Simulation summary

Cr3Nb9S16 (0001) surface (P-3m1, trigonal)
functional: the study of adsorption in HSE06+D4 (starting from r²SCAN's structures)
adsorption energy of C by HSE06+D4: 3.82 eV

ScMo2In2C2 (0001) surface (P6_3/mmc, hexagonal)
functional: the study of adsorption in HSE06+D4 (starting from r²SCAN's structures)
adsorption energy of C by HSE06+D4: 3.72 eV
adsorption energy of O by HSE06+D4: 0.06 eV
adsorption energy of C less that of O by HSE06+D4: 3.66 eV

RuIr3Zn12 (0001) surface (P-6m2, hexagonal)
functional: the study of adsorption in HSE06+D4 (starting from r²SCAN's structures)
adsorption energy of C by HSE06+D4: 3.65 eV

IrPt4Cu9Ga2 (041) surface (Cmmm, orthorhombic)
functional: the study of adsorption in HSE06+D4 (starting from r²SCAN+rVV10's structures)
adsorption energy of C by HSE06+D4: 2.58 eV

Ba3Hf5O13 (001) surface (Pmma, orthorhombic)
functional: the study of adsorption in HSE06+D4 (starting from r²SCAN's structures)
adsorption energy of C by HSE06+D4: 5.01 eV

RuIr2Zn9 (1112) surface (I4/mmm, tetragonal)
functional: the study of adsorption in HSE06+D4 (starting from r²SCAN's structures)
adsorption energy of C by HSE06+D4: 2.63 eV
adsorption energy of CH3 by HSE06+D4: 0.53 eV
adsorption energy of C less that of CH3 by HSE06+D4: 2.11 eV